Calculated properties

* monoclinic FeCo₂NiB₄ (space group Pm): GGA-PBE (remark: doubtful: it includes the strain energy of another functional's geometry) enthalpy of formation -0.36 eV/atom